Calculated properties

bilayer of GaSe-type Ga2SeTe (Se-Ga-Ga-Te from the bottom) on ZrSe2 in AbC AbbA stacking, sites lettered from the bottom, anions in capitals, strained to a common lattice; optB86b-vdW (remark: not checked against measurements; rough, as the gap is nearly or fully closed; sensitive to the choice of valence shells); interlayer spacing between the facing atomic planes: 3.028 Å